[GGA-PBEsol] Ti₂Co₃Si(101̄0) surface (P6₃/mmc, No. 194), thickness t = 8.3 Å: density of states within about 0.2 eV of the Fermi level = 1.159 states/eV per atom
[EV93] Au₈Sb, (110)-oriented film, approximately 13 Å thick, with Pd on the outermost Au sites: density of states within about 0.2 eV of the Fermi level = 0.361 states/eV per atom